Formula & Space group & Case & Theory & Remark & Result \\
\hline
TaMnAl & Imma, orthorhombic & (121)-oriented surface & r2SCAN meta-GGA & - & adsorption energy of whole H2O in r2SCAN -1.08 eV \\
vacancy-ordered double perovskite (NH$_4$)$_2$TeBr$_6$ & - & - & HSE06+D3 & - & energy of formation -0.55 eV per atom \\
Zn$_2$GeSiN$_4$ & P2$_1$, monoclinic & - & r2SCAN meta-GGA & - & density 5.53 g/cm³; energy above competing phases 6 meV/atom; cohesive energy 4.48 eV/atom \\
Si$_7$C & P-43m, cubic & - & B3LYP & - & energy of formation 0.22 eV per atom \\
Rh$_4$In$_3$Ga & P4/mmm, tetragonal & - & r2SCAN meta-GGA & - & volume 15.7 Å³ per atom \\
Ba$_2$CdAs$_2$ & Cmc2$_1$, orthorhombic & (021)-oriented surface & r2SCAN meta-GGA & may be polar & surface energy 0.68 J/m² \\
Th5Pb4 & P63/mcm & (0001) surface & r2SCAN meta-GGA & - & surface energy 1.08 J/m² \\
rhombohedral Mg2CdWO6 & R3, #146 & - & an optimally tuned hybrid (PBE-based) & - & tuned share of exact exchange at short range 26.6 %; spread of the Wannier function that it's tuned on 1.26 Å² \\
ScInSe$_2$ & R-3m, rhombohedral & bismuth on the selenium site & a hydrogen-like model (on r2SCAN+rVV10's band mass) & a hydrogen-like estimate & defect's acceptor level, above the valence-band top 0.00 eV; defect's deepest level, from the nearer band edge 0.00 eV \\
SrPd$_6$Sb$_4$ & P-6m2, hexagonal & neutral antimony monovacancy, antimony chemical potential at its upper limit & r2SCAN meta-GGA & - & defect formation energy 1.53 eV \\
MgHf(SO4)3 & R3c & - & r2SCAN meta-GGA & - & volume 14.5 Å³ per atom \\
TcPdAl$_2$ & P4/mmm, tetragonal & - & r2SCAN meta-GGA & - & shear modulus 87 GPa; Young's modulus 227 GPa \\
orthorhombic HoNi5Ga7 & Imm2, #44 & - & r2SCAN meta-GGA & - & bulk modulus 139 GPa \\
Sc$_5$Ga$_3$ & C2/m, monoclinic & - & r2SCAN meta-GGA & - & mean energy of a set of vacancies 1.91 eV \\
HfZr$_3$N$_2$ & R-3m, rhombohedral & - & r2SCAN+rVV10 & - & mean surface energy of the equilibrium shape 1.91 J/m²; flatness of the equilibrium shape 1; elongation of the equilibrium shape 1.02; formation energy of a 5 nm particle -1.072 eV per atom \\
Co$_4$Ir & I4/m, tetragonal & (231)-oriented surface & r2SCAN meta-GGA & - & surface energy 2.41 J/m² \\
Ag$_2$SiSe$_3$ & P2$_1$/c, monoclinic & - & r2SCAN meta-GGA & - & density 5.46 g/cm³; energy above competing phases 18 meV/atom; cohesive energy 3.33 eV/atom \\
Ba$_3$CdGa & Cmcm, orthorhombic & - & r2SCAN+rVV10 & - & bulk modulus 17 GPa \\
PdSnF$_6$ & R-3, rhombohedral & - & HSE06 hybrid DFT & - & calculated band gap 4.19 eV \\
ThCu3 & Cmcm & - & r2SCAN meta-GGA & - & elongation of the equilibrium shape 1.04; flatness of the equilibrium shape 1.04; share of the equilibrium shape on its main form of face 35 %; mean surface energy of the equilibrium shape 1.434 J/m²; formation energy of a 5 nm particle 0.036 eV per atom; sphericity of the equilibrium shape 0.96 \\
C40 moly disilicide & - & - & r2SCAN meta-GGA & - & net moment 0.00 μB per atom \\
Mo$_{31}$SiS$_{64}$ & P-6m2, hexagonal & - & HSE06 hybrid DFT & - & calculated band gap with spin-orbit coupling 0.42 eV \\
La$_2$MoN$_3$ & Immm, orthorhombic & - & r2SCAN meta-GGA & - & density 7.26 g/cm³; energy above competing phases 39 meV/atom; cohesive energy 5.91 eV/atom; states at Fermi level 0.45 per eV per atom \\
GeSb3Te6 & P21/m & - & r2SCAN+rVV10 & - & density 6.10 g/cm³; energy above competing phases 65 meV/atom; cohesive energy 2.80 eV/atom; states at Fermi level 0.34 per eV per atom \\